Simulation summary

r2SCAN on r2SCAN+rVV10 geometries gives a C atom (in COS; bonded to O and S, and to O of the surface) of reacted COS (turned into CHO2S (with OH from the slab, on Hf)) on OH-terminated m-HfO<sub>2</sub>(-111) (terminal OH: 2.3 nm⁻², bridging OH: 2.3 nm⁻²) (coverage = 0.76/nm2) (remark: other products may be lower) a Q<sub>Bader</sub> of C (ground state) of 1.28 e.
r2SCAN+rVV10 predicts that one Si atom on free-standing h-BN monolayer with a V<sub>2</sub> divacancy (remark: barely checked against measurements; bonds of the sheet break open) has a deepest-site energy referenced to an adatom on the defect-free sheet of -8.60 eV.
r2SCAN ΔSCF on r2SCAN+rVV10 geometries predicts that a C atom (in a molecule with no bond to the surface; bonded to 2 H and 2 C) of intact adsorbed EtCOOH on trimethylsilylated α-cristobalite SiO<sub>2</sub>(101) (2.4 OSiMe3/nm², 2.4 OH/nm²) (coverage = 0.61/nm2) (remark: its lab check passed, but had no case like this; one of several forms of this termination; at best metastable, as a reacted form is lower) has a C 1s core ionization energy (relative to the vacuum level of the surface with no adsorbate, calibrated using one experimental peak) of 290.44 eV.
harmonic transition-state theory on rev-vdW-DF2 gives Si<sub>3</sub>H<sub>8</sub>* dissociation to SiH<sub>3</sub>SiHSiH<sub>3</sub>* + H* on the (100) face of Ni-terminated δ-Ni<sub>2</sub>Si, axes chosen so that b < a < c, carrying 5.7 Cl per nm² (slab cell with a surface area of 1.05 nm²) (remark: this method missed its lab check on clean surfaces' barriers; an adsorbed state may be short-lived; it may split as it lands) a log10 of the rate constant of the forward reaction in s⁻¹ at 200 °C of 10.2, a log10 of the rate constant of the forward reaction in s⁻¹ at 300 °C of 10.6 and a log10 of the rate constant of the forward reaction in s⁻¹ at 400 °C of 10.9.
DFT-r2SCAN predicts that (111) cleavage with Te replacing Ir atoms at the fracture plane in iridium (Fm-3m) (Te areal density 3.91 nm⁻², i.e. 1 per 4 in-plane primitive cells, uncharged cell, interlayer spacing 2.22 Å at the cut) has a rigid separation energy in the large-separation limit of 3.770 J m⁻².
r2SCAN on r2SCAN+rVV10 geometries predicts that a C atom (in C6H18N3Ti; bonded to 3 H and N; one of 6 alike) of the adsorbed product of the step O-H* + Ti(NMe2)4 → O-Ti(NMe2)3* + HNMe2 on dimerized Ge(100) (2×1) fully covered by OH/H pairs, one per dimer, with the OH groups in line along one side of the row (coverage = 0.78/nm2) (remark: the product may have lower forms) has a Q<sub>Bader</sub> of C (ground state) of 0.36 e, a q<sub>Bader</sub>(C) with the core hole (hole charge included) of -0.77 e, an adsorbate Bader electron gain in the core-hole state (overstates charge transfer) of 0.11 and a range (max − min) of C 1s shifts over like atoms in the initial-state approximation of 0.37 eV.
DFT-r2SCAN gives a Zn atom (bonded to 4 O at 1.94 to 1.97 Å) in Ga-Zn-O in the amorphous phase (Ga:Zn at. ratio 1:2) (no defects, quench #5) (remark: such values missed their lab check; a learned potential made the glass) a ⁶⁷Zn quadrupolar coupling constant C_Q of -19.3 MHz and a η<sub>Q</sub> of 0.86.
optB88-vdW//rev-vdW-DF2 gives CH<sub>2</sub> adsorbed on Mo(110) in the presence of 1.7 preadsorbed ethylbenzene molecules per nm² (1.75 nm² cell, PhEt: ethylbenzene) (remark: the same calculation in rev-vdW-DF2 missed its lab check on clean surfaces; the search may have missed a lower arrangement of the layer) a formation energy referenced to gas-phase CH<sub>4</sub> and H<sub>2</sub> of 0.29 eV.